Calculated properties

Calculations on dicarbonyl(methylcyclopentadienyl)(nitrosyl)molybdenum adsorbed on a full inhibitor layer of bis(dimethylamino)dimethylsilane (bound by SiMe2(NMe2)2 → SiC4H12N* + C2H6N*; 1.3 per nm²), less one molecule per cell, on bare (110) face of tungsten (slab cell with a surface area of 1.48 nm²) with r2SCAN+rVV10 (remark: not checked against measurements) yield a molecular adsorption energy (negative if bound) of -4.86 eV.

With r2SCAN+rVV10, we obtain for (ethylcyclopentadienyl)(pyrrolyl)ruthenium adsorbed on a full inhibitor layer of (dimethylamino)trimethylsilane (bound by SiMe3(NMe2) + H* → SiC3H9* + C2H7N; 0.7 per nm²) on methylated amorphous SiO₂ with 2.8 Si-CH₃/nm² and 1.4 OH/nm² (model of SiOCH) (slab cell with a surface area of 1.45 nm²) (remark: not checked against measurements; one patch of a glass that a learned potential made; the slab may have a lower form) a molecular adsorption energy (negative if bound) of -0.68 eV.